Calculated properties

NiCo5Fe2 in I4/mmm, No. 139, -2% uniaxial strain along [001] by DFT (PBEsol) => average strain perpendicular to the loading direction 0.819 %